According to HSE06 hybrid DFT, SrPdAu2Ge [Imm2] has a calculated E_gap of 0.0 eV.